DFT results

r2SCAN gives orthorhombic Mg2NiIrAs2 [Ibam, No. 72] a volume of 16 Å³/atom.

r2SCAN+rVV10 predicts that Rb4HgBi2 [R-3m] has a volume of 50 Å³/atom.

r2SCAN gives trigonal AlRu2O6 [P321, No. 150] a volume of 10 Å³/atom.

r2SCAN predicts that rhombohedral BaNi2Rh [R3m, No. 160] has a volume of 21 Å³/atom.

r2SCAN+U gives monoclinic CuFe2(PO4)3 [C2/c, No. 15] a volume of 12 Å³/atom.

r2SCAN predicts that LaTiSbO6 [Pna21] has a volume of 13 Å³/atom.

r2SCAN predicts that monoclinic MgFeW2N4 [P21/m, No. 11] has a volume of 10 Å³/atom.

r2SCAN gives tetragonal CoNiIr2 [I-4m2, No. 119] a volume of 13 Å³/atom.

r2SCAN predicts that RbNaNpF6 [P-31c] has a volume of 20 Å³/atom.

r2SCAN predicts that rhombohedral Rb6GeF12 [R-3, No. 148] has a volume of 21 Å³/atom.

r2SCAN gives tetragonal CaMg2Si2 [I4/mmm, No. 139] a volume of 21 Å³/atom.

r2SCAN predicts that Sc6GeAs2Se3 [C2/m] has a volume of 21 Å³/atom.

r2SCAN gives orthorhombic LiLa2MnSe5 [Cmc21, No. 36] a volume of 24 Å³/atom.

r2SCAN gives rhombohedral Hf3Ru4Ga [R-3m, No. 166] a volume of 16 Å³/atom.

r2SCAN predicts that Ca3La3Si4 [Amm2] has a volume of 27 Å³/atom.

r2SCAN+U+rVV10 predicts that monoclinic Rb2NaVI6 [C2/m, No. 12] has a volume of 39 Å³/atom.